When a Cl-for-S substitution in spinel cadmium aluminum sulfide is calculated with a hydrogen-like model (on r2SCAN+rVV10's band mass) (remark: a hydrogen-like estimate), the Cl's donor level below the conduction-band bottom, by HSE06 is 0.06 eV and the defect's deepest level by HSE06, from the nearer band edge is 0.06 eV.